DFT results

Task: estimate the DFT (r2SCAN) result for monoclinic Cs2C2O4 (dicesium oxalate) [No. 14].
Answer: electron Frohlich coupling 10.8 and mean longitudinal polar phonon 25 meV

Q: What does DFT (r2SCAN) give for tetragonal PtCrSnO6 [No. 102] (600 K)?
A: The cubic forces at classical thermal displacements percent of harmonic is 19, the four phonon percent of heat carrying phonons scattering is 5 and the tunnelling percent of conductivity is 4.